DFT results

| Crystal | Space group | Case | Theory | Result | expt. |
|---|---|---|---|---|---|
| SiC (silicon carbide) | P3m1, trigonal | - | GGA-PBE | mean electron effective mass 0.35 m_e | SiC (alpha, wurtzite, P63mc): electron mass = 0.6 m_e (300 K) |
| Cu2AlSe2 | I4/mmm | on the lattice of Cu2TlSe2 | BLYP | calculated band gap 0.00 eV | - |